First-principles data

RPBE//rev-vdW-DF2 predicts that CF2/Ru(0001) (remark: the same calculation in rev-vdW-DF2 missed its lab check) has a formation energy E_f with respect to gaseous HF, CH4 and H2 of 2.74 eV.

RPBE//rev-vdW-DF2 gives AlH2(N(CH3)3) adsorbed on Mo(110) (remark: the same calculation in rev-vdW-DF2 missed its lab check; some starts fell apart, so it may be short-lived) a formation energy relative to Al(s), CH4(g), NH3(g) and H2(g) of 1.20 eV.

rev-vdW-DF2 predicts that Al(C2H5)F adsorbate on RuAl(100), Al-terminated (remark: this method missed its lab check) has a formation energy relative to Al(s), CH4(g), HF(g) and H2(g) of -0.90 eV.

DD-PBE0 predicts that F_O in a-InGaZnO4 (at an O site originally bonded to Ga at 1.93 Å, Zn at 1.95 Å, Ga at 1.97 Å, Fermi level at the conduction band minimum, against ½F2 and ½O2) (remark: a learned potential made the glass; not checked against measurements; one site in one model; includes a lasting rearrangement of the glass) has a formation energy in charge state -1 of -0.10 eV.

HSE06 hybrid DFT predicts that a single Cl-for-O substitution in an amorphous oxide with cation composition In:Ga:Zn = 2:3:1 (O site, host distances d(O–Ga) = 1.88, 2.02 Å, d(O–Zn) = 2.12 Å, d(O–In) = 2.22 Å, E_F = E_CBM, μ = ½E(Cl2) and ½E(O2)) (remark: a learned potential made the glass; not checked against measurements; one site in one model) has a formation energy in charge state +1 of 2.66 eV and a formation energy in charge state -1 of 3.81 eV.

optB88-vdW//rev-vdW-DF2 gives CF2C(O)CHC(CF)O/Cu(111) (remark: the same calculation in rev-vdW-DF2 missed its lab check) an energy of formation from H2O(g), CH4(g), HF(g) and H2(g) of 10.41 eV.

RPBE//rev-vdW-DF2 gives TiHI3 adsorbate on Al3Ti(110), Al-terminated (remark: the same calculation in rev-vdW-DF2 missed its lab check) an E_f [reference phases: Ti(s), HI(g), H2(g)] of -4.66 eV.

optB88-vdW//rev-vdW-DF2 gives N* on Al/Sc-terminated Al3Sc(111) (remark: the same calculation in rev-vdW-DF2 missed its lab check) a formation energy relative to NH3(g) and H2(g) of -0.56 eV.

HISS gives interstitial Cl in amorphous In-Ga-Zn oxide (In:Ga:Zn = 4:1:1) (mean over sites, Fermi level at the conduction band minimum, against ½Cl2) (remark: a learned potential made the glass; not checked against measurements) a formation energy in charge state -1 of -0.99 eV.

r2SCAN+rVV10//rev-vdW-DF2 predicts that the PO adsorbate on the Al/Co-terminated CoAl(110) facet (remark: the same calculation in rev-vdW-DF2 missed its lab check; the slab's lower magnetic state isn't used) has a formation energy E_f with respect to gaseous H2O, PH3 and H2 of -1.98 eV.

HISS predicts that nitrogen substituting for oxygen in amorphous indium zinc oxide with In:Zn = 1:5 (replacing O that was bonded to Zn at 1.94, 1.94, 2.03 and 2.14 Å, Fermi energy at the conduction band edge, with respect to ½N2 and ½O2) (remark: a learned potential made the glass; not checked against measurements, and a related check on crystals missed; one site in one model) has a formation energy in charge state +1 of 6.35 eV and a formation energy in charge state -1 of 4.43 eV.

HSE06 (relaxed in HSE06) gives O interstitial in amorphous In-Ga-Zn-O (In:Ga:Zn = 3:1:1) (at a site where it rests at charge 0 as a peroxide ion, with O bonded to Zn at 1.97 Å, Ga at 2.04 Å, and O bonded to In at 2.09 Å, In at 2.19 Å, Fermi level at the conduction band minimum, against ½O2) (remark: a learned potential made the glass; not checked against measurements, and a related check on crystals missed; one site in one model) a formation energy in charge state 0 of 0.63 eV, a formation energy in charge state -1 of 0.96 eV and a formation energy in charge state -2 of -0.18 eV.

optB88-vdW//rev-vdW-DF2 predicts that CH3CH adsorbate on Mo3Si(110), Si-terminated (remark: the same calculation in rev-vdW-DF2 missed its lab check) has a formation energy relative to CH4(g) and H2(g) of 1.46 eV.

HSE06 hybrid DFT predicts that nitrogen substituting for oxygen in amorphous indium zinc oxide with In:Zn = 5:1 (averaged over sites, E_F = CBM, ½N2 and ½O2 references) (remark: a learned potential made the glass; not checked against measurements, and a related check on crystals missed; a single hole may be bound too weakly) has a formation energy in charge state 0 of 4.68 eV.

RPBE//rev-vdW-DF2 gives Rh(CH3C(O)CC(CH3)O)(CO)2 on the mixed Al/Rh termination of RhAl(110) (remark: the same calculation in rev-vdW-DF2 missed its lab check) a formation energy relative to Rh(s), CH4(g), H2O(g) and H2(g) of 9.74 eV.

r2SCAN meta-GGA predicts that a single N-for-O substitution in an amorphous oxide with cation composition In:Ga:Zn = 5:1:3 (O site, d(O–Zn) = 1.91, 1.99 Å and d(O–In) = 2.25 Å in the pristine structure, E_F = E_CBM, chemical potentials from ½N2 and ½O2) (remark: a learned potential made the glass; not checked against measurements, and a related check on crystals missed; one site in one model) has a formation energy in charge state +1 of 4.76 eV and a formation energy in charge state -1 of 4.19 eV.